{"compound": "Al3Ni2", "space_group": "P-3m1", "system": "Ar_{i} migration, at the highest saddle for diffusion in three dimensions, Ar next to 4 Al and 3 Ni, host Ni/Al displaced off the lattice sites", "method": "DFT-r2SCAN", "shortest Ar-Al interatomic distance [Å]": 2.41, "shortest Ar-Ni interatomic distance [Å]": 2.44, "distance from Ar to the nearest ideal Al lattice site (vacant) [Å]": 1.01, "distance from Ar to the nearest Ni vacancy [Å]": 1.8}